Simulation summary

crystal & case & functional & remark & energy of the molecule beside the bond before it reacts (relative to the free gas and the empty glass) [eV] \\
\hline
non-crystalline GeS2 & reaction Ge-S + HBr → Ge-Br + H-S of one molecule with one Ge-S bond, one bond selected for low E_TS, r = 2.21 Å, CN(attacked Ge) = 4 S, CN(leaving S) = 2 Ge, θ(Ge–S–Ge) = 99° & r²SCAN on r²SCAN+rVV10 geometries & not checked against measurements; a learned potential made the glass & -0.15 \\
amorphous WO3 & reaction W-O + H2 → W-H + H-O of one molecule with one W-O bond, at one 2.02 Å bond picked as typical, with the attacked W bonded to 5 O, and the leaving O to 2 W at an angle of 170° to the bond & r²SCAN+rVV10 & not checked against measurements; a learned potential made the glass; its cells are open ones, with large voids; the search is unsure in glasses with a metal & -0.12 \\
amorphous CaMgSi2O6 & reaction Si-O + NH3 → Si-NH2 + H-O of one molecule with one Si-O bond, at one 1.7 Å bond picked for a low transition state, with the attacked Si bonded to 5 O, and the leaving O to 2 Si at an angle of 126° to the bond & PBE0-D3(BJ) on r²SCAN+rVV10 geometries & not checked against measurements; a learned potential made the glass; other bonds change too; the search is unsure in glasses with a metal & 0.41 \\
amorphous SiO2 of ordinary density, built by bond switching & reaction Si-O + HBr → Si-Br + H-O of one molecule with one Si-O bond, at one 1.6 Å bond picked as typical, with the attacked Si bonded to 4 O, and the leaving O to 2 Si at an angle of 155° to the bond & rev-vdW-DF2 on r²SCAN+rVV10 geometries & not checked against measurements; the glass is a bond-switching model & 0.55 \\
non-crystalline La2Si2O7 & reaction La-O + H2 → La-H + H-O of one molecule with one La-O bond, for one 2.43 Å bond chosen as representative, with 8 O around the La under attack and 1 Si plus 2 La around the leaving O, at 108° and 157° to the bond & PBE0-D3(BJ) on r²SCAN+rVV10 geometries & not checked against measurements; a learned potential made the glass; the search is unsure in glasses with a metal & 0.16 \\
Si40C44H60 model of a-SiC:H at 42 at% H & reaction Si-CH3 + HBr → Si-Br + CH4 of one molecule with one Si-CH3 bond, one representative site: d(Si–C) = 1.86 Å, attacked Si neighbors 4 C, leaving C neighbors 3 H + 1 Si, ∠Si–C–X = 107°, 113°, 114° from this bond & r²SCAN+rVV10 & not checked against measurements; the glass is a bond-switching model & 0.09 \\
non-crystalline As2Se3 & reaction As-As + HF → As-F + H-As of one molecule with one As-As bond, typical homopolar bond of 2.51 Å, target As with 2 Se and 1 As neighbours, departing As with 2 Se and 1 As making 94° and 101° with the bond & rev-vdW-DF2 on r²SCAN+rVV10 geometries & not checked against measurements; a learned potential made the glass & -0.22 \\
amorphous GeSe & reaction Ge-Se + H2 → Ge-H + H-Se of one molecule with one Ge-Se bond, at one 2.48 Å bond picked for a low transition state, with the attacked Ge bonded to 2 Se and 2 Ge, and the leaving Se to 2 Ge at an angle of 86° to the bond & r²SCAN+rVV10 & not checked against measurements; a learned potential made the glass & 0.02 \\
a-Si:H (10% H, H12Si108 cell) & reaction Si-Si + CH3OH → Si-OCH3 + H-Si of one molecule with one Si-Si bond, for one 2.36 Å bond taken as typical, between an attacked Si with 4 Si nearest neighbours and a leaving Si with 4, at 88°, 102° and 111° to the bond & r²SCAN+rVV10 & not checked against measurements; a learned potential made the glass; some cells of the glass have a lower form & -0.07 \\
non-crystalline GeSe2 & reaction Ge-Se + HF → Ge-F + H-Se of one molecule with one Ge-Se bond, attack on Ge bonded to 4 Se, cleaving one typical 2.37 Å bond to Se that bridges 2 Ge at 98° & r²SCAN on r²SCAN+rVV10 geometries & not checked against measurements; a learned potential made the glass & -0.32 \\
non-crystalline InGaZnO4 & reaction Ga-O + H2O → Ga-OH + H-O of one molecule with one Ga-O bond, at a representative 1.84 Å Ga–O bond, with the attacked Ga coordinated by 4 O, and the leaving O by 2 Ga and 1 Zn at 115° and 122° to that bond & PBE0-D3(BJ) on r²SCAN+rVV10 geometries & not checked against measurements; a learned potential made the glass; other bonds change too; the search is unsure in glasses with a metal & 0.49 \\
non-crystalline Ta2O5 & reaction Ta-O + HBr → Ta-Br + H-O of one molecule with one Ta-O bond, attack on Ta bonded to 5 O, cleaving one typical 1.93 Å bond to O that bridges 2 Ta at 135° & r²SCAN+rVV10 & not checked against measurements; a learned potential made the glass; other bonds change too; the search is unsure in glasses with a metal; includes a lasting rearrangement of the glass & 2.67 \\
silicon-rich hydrogenated amorphous silicon nitride (SiN:H) with 13% H (modelled as Si52N56H16) & reaction Si-N + HCl → Si-Cl + H-N of one molecule with one Si-N bond, at one 1.71 Å bond picked as typical, with the attacked Si bonded to 4 N, and the leaving N to 3 Si at angles of 105° and 117° to the bond & PBE0-D3(BJ) on r²SCAN+rVV10 geometries & not checked against measurements; the glass is a bond-switching model & -0.21 \\